Computed values

According to revPBE, the niobium tungsten carbide NbWC in P4/nmm has a volume of 13.3 Å³/atom.
According to GGA-PBEsol, α-Li2O (biaxial ε_∥ = -1.2%, (111) plane) has a lattice constant a of 4.559 Å, a density of 2.095 g/cm³, a mean distance to the nearest neighbour of 1.966 Å, a shortest distance from O to its first shell of neighbours of 1.966 Å, a longest distance from O to its first shell of neighbours of 1.997 Å and a strain normal to the (111) plane of 0.658 %. Measurements on unstrained Li2O (Fm-3m) find a density of 2 g/cm³ (293 K). Measurements on unstrained Li2O (fluorite, Fm-3m) find a = 4.62 Å (X-ray diffraction).
At the r2SCAN+rVV10 level, cristobalite-like BPO4 shows a shear modulus (Hill average) of 66.30 GPa, a Young's modulus (Hill average) of 149.3 GPa, an elastic constant C11 of 159.9 GPa, an elastic constant C12 of -37.12 GPa and an elastic constant C13 of 55.05 GPa.
According to GGA-PBEsol, SiGe in P-6m2 (biaxial ε_∥ = +3.6%, (0001) plane) has a volume of 22.5 Å³/atom.
According to r²SCAN, TaGeSi in P4/nmm has a resistivity times mean free path, ρλ (along c) of 17.31 10⁻¹⁶ Ω m².
At the GGA-PBEsol level, CdSb2O6 in P-31m shows a lowest optical phonon at the zone centre (negative if imaginary) of 111.9 cm⁻¹, a mean lattice thermal conductivity at 300 K of 8.197 W/(m K), a lattice thermal conductivity across the c axis at 300 K of 9.856 W/(m K), a lattice thermal conductivity along the c axis at 300 K of 4.879 W/(m K) and a mean lattice thermal conductivity at 300 K with a single isotope of each element of 8.282 W/(m K).
At the EAM (force field) level, hcp Re in P63/mmc shows a lowest optical phonon at the zone centre (negative if imaginary) of 126.9 cm⁻¹.
At the GGA-PBEsol level, 2H-AgCoO2 shows a volume of 10.7 Å³/atom.